Computed values

We ran r²SCAN ΔSCF on r²SCAN+rVV10 geometries on a surface Al atom (bonded to 5 O, and to N of the adsorbate; 0.9 Å below the adsorbate-free surface's top heavy atom) beside the adsorbed product of the step OH* + aniline → NHPh* + H2O on surface-hydroxylated (0001) α-Al2O3 (areal density of bridging OH = 15.3 nm⁻²) (coverage 0.73 per nm²) (remark: the product may have lower forms) and found that its ΔBE(Al 2p3/2) vs. the substrate peak is -0.31 eV, its initial-state Al 2p3/2 chemical shift referenced to the substrate signal is -0.30 eV and its core-hole screening contribution to the Al 2p3/2 BE shift relative to the substrate signal is -0.01 eV.